With HSE06+BSE, we obtain for Ba2 O7 P2 (C2/m, #12) a binding energy of the lowest Q = 0 exciton of 1.006 eV, a reflectivity at 589 nm of 7.048 % and a refractive index at a wavelength of 589 nm of 1.723.
With G0W0+BSE, we obtain for Ga1 O6 Sc1 Y2 (R-3, #148) (lattice fixed to that of Y2ScAlO6) a binding energy of the lowest Q = 0 exciton of 0.777 eV, a photon energy of the first optically allowed exciton resonance of 6.399 eV, a reflectivity at 589 nm of 11.74 % and a refractive index at a wavelength of 589 nm of 2.042.
Calculations on Be1 Ca1 O2 (I-42d, #122) with HSE06+BSE yield a binding energy of the lowest Q = 0 exciton of 0.869 eV, a photon energy of the first optically allowed exciton resonance of 6.032 eV, a strong-absorption onset (α = 10 μm⁻¹) of 6.012 eV, a reflectivity at 589 nm of 10.25 % and a refractive index at a wavelength of 589 nm of 1.942.
Calculations on Li1 O6 Ti2 Y1 (R3, #146) (uniaxial [11-20] strain of +0.5%) with HSE06+BSE yield a binding energy of the lowest Q = 0 exciton of 0.684 eV, a photon energy of the first optically allowed exciton resonance of 4.299 eV and a BSE refractive index at 589 nm of 2.410.
Calculations on Ag1 Cl3 Mg1 (R-3, #148) with HSE06+BSE yield a binding energy of the lowest Q = 0 exciton of 1.098 eV, a photon energy of the first optically allowed exciton resonance of 3.562 eV and a BSE refractive index at 589 nm of 1.929.
Calculations on Al1 Ba3 F1 O4 (I4/mcm, #140) with HSE06+BSE yield a binding energy of the lowest Q = 0 exciton of 0.644 eV and a BSE refractive index at 589 nm of 1.965.
Calculations on Br2 Ge1 H2 (C2/c, #15) with G0W0+BSE yield a binding energy of the lowest Q = 0 exciton of 1.440 eV, a photon energy of the first optically allowed exciton resonance of 5.965 eV and a BSE refractive index at 589 nm of 1.832.
With HSE06+BSE, we obtain for Cs1 F2 H1 (P63/mmc, #194) a binding energy of the lowest Q = 0 exciton of 2.150 eV, a photon energy of the first optically allowed exciton resonance of 6.239 eV and a BSE refractive index at 589 nm of 1.413.
Calculations on Ca1 O3 Zr1 (I4/mcm, #140) (lattice fixed to that of SrZrO3) with HSE06+BSE yield a binding energy of the lowest Q = 0 exciton of 0.480 eV and a BSE refractive index at 589 nm of 2.183. Experimentally, unstrained Ca1 O3 Zr1 (orthorhombic perovskite, Pnma) has a refractive index of 2.06 (at 589 nm, greatest principal value).
Calculations on Hf1 La2 O6 Pb1 (R3, #146) with HSE06+BSE (remark: doubtful) yield a binding energy of the lowest Q = 0 exciton of 0.521 eV, a photon energy of the first optically allowed exciton resonance of 3.724 eV, a strong-absorption onset (α = 10 μm⁻¹) of 3.648 eV, a reflectivity at 589 nm of 14.84 % and a refractive index at a wavelength of 589 nm of 2.253.
With HSE06+BSE, we obtain for CO2-III (Cmce, #64) a binding energy of the lowest Q = 0 exciton of 4.910 eV and a BSE refractive index at 589 nm of 1.496. In experiments on CO2 (solid, Pa-3), the refractive index is 1.41 (at 589 nm).
With HSE06+BSE, we obtain for ScBr2I (C2/m) (+2.4% biaxial strain in the (001) plane) a binding energy of the lowest Q = 0 exciton of 1.228 eV, a photon energy of the first optically allowed exciton resonance of 2.745 eV and a BSE refractive index at 589 nm of 2.337.